DFT results

[DFT-PBEsol] tetragonal CsRb₂Ga₉ in I-4m2, tetragonal (remark: doubtful: it includes the strain energy of another functional's geometry): energy of mixing ΔE_mix (reference states: RbGa₃ and CsGa₃, both in space group I-4m2) = 2.480 meV atom⁻¹